{"formula": "wurtzite GaN with 8.33% Y on the cation sublattice", "case": "(0001) layer biaxially strained by -3%, one Ga44Y4N48 quasirandom cell, no configurational averaging", "xc": "LDA", "remark": "not checked against measurements", "electromechanical coupling kt² [%]": 1.0}